reaction Mo(N(CH3)2)4* → Mo(N(CH3)2)3* + N(CH3)2* on Si-terminated tetragonal MoSi2(112) by RPBE//rev-vdW-DF2 (remark: this method puts whole depositions too far uphill) => reaction energy (each species adsorbed separately) -2.77 eV
reaction HfH(NH2)CpCl2* → HfHCpCl2* + NH2* on Hf/N-terminated HfN(100) by rev-vdW-DF2 (remark: this method puts whole depositions too far uphill) => reaction energy (each species adsorbed separately) 0.21 eV
decomposition of *CHOH to *CH and *OH over ScSi(010) terminated by both Sc and Si (lattice constants c < a < b) by optB88-vdW//rev-vdW-DF2 (remark: not checked against measurements) => reaction energy (each species adsorbed separately) -2.20 eV
HCOOH(a) → HCOO(a) + H(a) on the Ir(111) surface with a preadsorbed chlorine density of 7.8 atoms/nm², surface cell area 1.03 nm² by optB88-vdW//rev-vdW-DF2 (remark: not checked against measurements; the search may have missed a lower arrangement of the layer) => reaction energy (each species adsorbed separately) 0.10 eV
TiN(111), with a full layer of NH in the places of the next N, etch step *NH + HF(g) → F (on 1 Ti) + *NH-H (HF splitting its H-F bond), 0.93 nm² surface cell by rev-vdW-DF2//r²SCAN+rVV10 (remark: not checked against measurements; a surface atom is also pulled from its site) => reaction energy (from the separated reactants to the product) -0.29 eV
Ti(0001) at a terrace loading of 3.4 I/nm², etch step *TiI2 + *I → TiI3(g) (the Ti is an adatom, and takes I from the terrace), 1.19 nm² surface cell by rev-vdW-DF2//r²SCAN+rVV10 (remark: not checked against measurements; its electronic state is in doubt; r2SCAN+rVV10's magnetism here may be an artefact; the product is barely a minimum) => reaction energy (to the adsorbed products, before desorption) 0.42 eV
otherwise clean GaN(10$\bar{1}$0) containing one Sc in the nearest equivalent top site not bonded to the site, reaction H* + H* → H2(g) (recombinative desorption) at two bonded surface atoms (Ga-H and N-H), 1.32 nm² surface cell by RPBE//r²SCAN+rVV10 (remark: not checked against measurements) => reaction energy (to the separated products) 1.60 eV, reaction energy (to the adsorbed products, before desorption) 1.49 eV, desorption energy of the gaseous product 0.11 eV
elementary step Al(N(CH$_3$)$_2$)2Cl(ads) → Al(N(CH$_3$)$_2$)2(ads) + Cl(ads) on η2-CuAl(001) with Al/Cu termination, axes ordered b < c < a by RPBE//rev-vdW-DF2 (remark: this method puts whole depositions too far uphill) => reaction energy (each species adsorbed separately) 0.10 eV
the reaction Ta(CH3C(CH2)(CH3)N)(N(CH3)2)3* → Ta(N(CH3)2)3* + CH3C(CH2)(CH3)N* on N-terminated ε-TaN(10-11) by optB88-vdW//rev-vdW-DF2 (remark: this method puts whole depositions too far uphill) => reaction energy (each species adsorbed separately) -1.14 eV
Cl loss from cyclo[C(CH$_2$CH$_3$)(SiCl)CHCHCHCH]* to the surface, giving cyclo[C(CH$_2$CH$_3$)(Si)CHCHCHCH]* + Cl*, on Co/Si-terminated CoSi$_2$(110) by rev-vdW-DF2 (remark: not checked against measurements) => reaction energy (each species adsorbed separately) 0.07 eV
surface reaction N(CH$_3$)$_3$* → CH$_3$N(CH$_2$)CH$_3$* + H* over θ-CuAl$_2$(101) (Al/Cu termination) by r²SCAN+rVV10//rev-vdW-DF2 (remark: not checked against measurements) => reaction energy (each species adsorbed separately) 0.23 eV
W(110) at a terrace loading of 0.9 Br/nm², etch step *WBr4 + *Br → WBr5(g) (the W is an adatom, and takes Br from the terrace), 1.13 nm² surface cell by rev-vdW-DF2//r²SCAN+rVV10 (remark: not checked against measurements; the open-shell product is less sure) => reaction energy (to the separated products) 7.23 eV
non-crystalline LaAlO$_3$, reaction Al-O + H2 → Al-H + H-O of one molecule with one Al-O bond, lowest obtained in a survey of bonds of the same type by r²SCAN+rVV10 (remark: this method missed its lab check on reaction energies; a learned potential made the glass; the search is unsure in glasses with a metal; the attacked bond doesn't fully break) => reaction energy (from the free gas and the empty glass, negative if favourable) -0.04 eV
the reaction CH2N* → HCN* + H* on Si/Ti-terminated Ti5Si3(0001) by r²SCAN+rVV10//rev-vdW-DF2 (remark: not checked against measurements; run without spin, with rev-vdW-DF2's change with spin added; the program warned about an electronic state) => reaction energy (each species adsorbed separately) -1.76 eV
Si$_2$H$_6$* dissociation to 2 SiH$_3$* on Mo(110) pre-covered with 3.6 Br atoms/nm², surface cell area 1.12 nm² by rev-vdW-DF2 (remark: not checked against measurements; an adsorbate has partly split; it may split as it lands; an adsorbed state may be short-lived) => reaction energy (each species adsorbed separately) -0.36 eV
amorphous Si2N2O, reaction Si-N + HCl → Si-Cl + H-N of one molecule with one Si-N bond, at one 1.7 Å bond picked as typical, with the attacked Si bonded to 4 N, and the leaving N to 3 Si at angles of 111° and 116° to the bond by rev-vdW-DF2 on r²SCAN+rVV10 geometries (remark: the same calculation in r2SCAN+rVV10 missed its lab check on reaction energies; a learned potential made the glass; the molecule splits at another bond first; the attacked bond doesn't fully break) => reaction energy (from the free gas and the empty glass, negative if favourable) 0.66 eV
amorphous silicon oxycarbide with 9% C and no H (modelled as Si42C10O64), reaction Si-C + H2S → Si-SH + H-C of one molecule with one Si-C bond, at one 1.94 Å bond picked for a low transition state, with the attacked Si bonded to 3 O and 1 C, and the leaving C to 4 Si at angles of 106°, 110° and 114° to the bond by r²SCAN+rVV10 (remark: this method missed its lab check on reaction energies; the glass is a bond-switching model) => reaction energy (from the free gas and the empty glass, negative if favourable) -0.30 eV
CH$_2$CCH(CH$_2$)O* dissociation to CH$_2$CH(O)CCH* + H* at the (100) surface of rhodium by optB88-vdW//rev-vdW-DF2 (remark: not checked against measurements) => reaction energy (each species adsorbed separately) -0.32 eV
a-Si$_3$N$_4$ with 4.3 NH$_2$/nm² and 4.3 NH/nm², etch step (*N)2SiF2 + HF(g) + H2O(g) → (*N)SiF3 + *NH + H2O(g) (HF breaking the Si-N back bond, with H2O as the proton's relay; once the site has reacted with 1 HF), site: Si, initial bonds: F 1.59 Å, F 1.60 Å, N 1.71 Å, N 1.73 Å, bond broken: 1.71 Å, cell area: 1.16 nm² by r²SCAN+rVV10 (remark: not checked against measurements; its edge-sharing tetrahedra may be unusually reactive; one patch of a glass that a learned potential made; one site of one small amorphous model; the surface is metastable, as it has a lower form) => reaction energy (from the separated reactants to the separated products) -0.97 eV, reaction energy (from the separated reactants to the adsorbed products, before desorption) -1.44 eV
β2 phase of the otherwise clean GaAs(001)-(2×4) surface, reaction C(CH3)3* → H* + CH2C(CH3)2(g) (β-hydride elimination; the group's β H atom goes to the Ga atom that bore the alkyl) at a threefold atom at the trench's edge and the dimer atom that it bears (Ga-C(CH3)3 and bare As), 2.55 nm² surface cell by r²SCAN+rVV10 (remark: not checked against measurements) => reaction energy (to the separated products) 1.35 eV, reaction energy (to the adsorbed products, before desorption) 0.94 eV, desorption energy of the gaseous product 0.41 eV
non-crystalline HfAl$_2$O$_5$, reaction Al-O + HCl → Al-Cl + H-O of one molecule with one Al-O bond, lowest obtained in a survey of bonds of the same type by r²SCAN on r²SCAN+rVV10 geometries (remark: the same calculation in r2SCAN+rVV10 missed its lab check on reaction energies; a learned potential made the glass; the search is unsure in glasses with a metal; includes a lasting rearrangement of the glass) => reaction energy (from the free gas and the empty glass, negative if favourable) -0.05 eV
decomposition of SiH$_3$Cl* to SiH$_2$Cl* + H* over Co/Si-terminated CoSi(100) in the presence of coadsorbed CH$_2$CHCH$_2$ (3.4 nm⁻²), surface cell area 1.17 nm² by RPBE//rev-vdW-DF2 (remark: not checked against measurements; the layer rearranges into a higher form than its reference, and a lower one may exist; it may split as it lands) => reaction energy (each species adsorbed separately) -0.39 eV
the reaction Ti(N(CH3)2)2Cl2* → Ti(N(CH3)2)Cl2* + N(CH3)2* on Si/Ti-terminated C54-TiSi2(131) (axes a < b < c) by RPBE//rev-vdW-DF2 (remark: this method puts whole depositions too far uphill) => reaction energy (each species adsorbed separately) -1.30 eV
Si$_2$H$_6$* → SiH$_3$SiH$_2$* + H* on F-precovered, Si-terminated Mo$_3$Si(110) (17.7 F/nm²), surface cell area 1.35 nm² by RPBE//rev-vdW-DF2 (remark: not checked against measurements; the surface itself rearranges; it may split as it lands; the layer rearranges into a higher form than its reference, and a lower one may exist; an adsorbed state may be short-lived) => reaction energy (each species adsorbed separately) 1.70 eV
SiO$_2$(101) (α-cristobalite, 4.9 single silanols/nm²), reaction Sn-O-H* + SiH3(NiPr2) → Sn-O-SiH3* + HNiPr2 (next cycle's ligand exchange; following O-H* + SnCl4 → O-SnCl3* + HCl and then O-SnCl3* + H2O → O-SnCl2(OH)* + HCl and then O-SnCl2(OH)* + H2O → O-SnCl(OH)2* + HCl and then O-SnCl(OH)2* + H2O → O-Sn(OH)3* + HCl; the grafted Sn is bonded to one O and one OH of the surface), 1.63 nm² supercell by r²SCAN+rVV10 (remark: not checked against measurements; other bonds change too; the starting surface has a lower form) => reaction energy (from the separated reactants to the separated products) -1.18 eV, reaction energy (from the separated reactants to the adsorbed products, before desorption) -2.05 eV, desorption energy of the gaseous product 0.87 eV
the reaction SiHCl3* → SiHCl2* + Cl* on Si-terminated MnP-type RhSi(011) (axes b < a < c) precovered with 12.6 Si per nm², 1.58 nm² cell by optB88-vdW//rev-vdW-DF2 (remark: not checked against measurements; the surface itself rearranges; the search may have missed a lower arrangement of the layer) => reaction energy (each species adsorbed separately) -0.91 eV
elementary step SiH$_3$F* → SiH$_3$* + F* on the Si-terminated ZrSi$_2$(021) surface, axes c < a < b by RPBE//rev-vdW-DF2 (remark: not checked against measurements) => reaction energy (each species adsorbed separately) -0.85 eV
non-crystalline InGaZnO$_4$, reaction Ga-O + HCl → Ga-Cl + H-O of one molecule with one Ga-O bond, one representative site: d(Ga–O) = 1.84 Å, attacked Ga neighbors 4 O, leaving O neighbors 2 Ga + 1 Zn, ∠Ga–O–X = 115°, 122° from this bond by r²SCAN on r²SCAN+rVV10 geometries (remark: the same calculation in r2SCAN+rVV10 missed its lab check on reaction energies; a learned potential made the glass; other bonds change too; the search is unsure in glasses with a metal; the molecule falls apart with no barrier; the attacked bond doesn't fully break; includes a lasting rearrangement of the glass) => reaction energy (from the free gas and the empty glass, negative if favourable) 1.37 eV
the reaction AlH(CH3)2* → AlH(CH3)* + CH3* on Al/Ni-terminated NiAl(110) precovered with 2.4 dmap per nm², 1.64 nm² cell, dmap: 1-dimethylamino-2-propoxide by rev-vdW-DF2 (remark: this method puts whole depositions too far uphill; the layer rearranges into a higher form than its reference, and a lower one may exist; an adsorbed state may be short-lived; the layer rearranges into a lower form than its reference; the layer has a lower arrangement that the search missed) => reaction energy (each species adsorbed separately) -0.29 eV
formation of surface-bound Al(CH$_3$) and acac fragments from Al(acac)(CH$_3$) adsorbed on the Al/Ru-terminated (110) facet of RuAl, acac: acetylacetonate by r²SCAN+rVV10//rev-vdW-DF2 (remark: this method puts whole depositions too far uphill; the slab's lower magnetic state isn't used) => reaction energy (each species adsorbed separately) 0.62 eV
fluorinated β-Ga$_2$O$_3$(010) with 11.6 F/nm², ligand transfer F* + AlCl(CH3)2 → Cl* + AlF(CH3)2, which hands Cl to a top Ga atom (originally bonded to 3 F and 2 O), 1.37 nm² surface cell by r²SCAN+rVV10 (remark: not checked against measurements; the ligand ends on another atom; the surface is metastable, as it has a lower form) => reaction energy (from the separated reactants to the separated products) -0.54 eV, desorption energy of the gaseous product 1.73 eV
step NH$_3$* → NH$_2$* + H* on p-cymene-precovered Ru(10$\bar{1}$5) (0.6 p-cymene/nm²), 1.69 nm² cell, cymene: p-cymene by r²SCAN+rVV10//rev-vdW-DF2 (remark: not checked against measurements; the search may have missed a lower arrangement of the layer) => reaction energy (each species adsorbed separately) -0.84 eV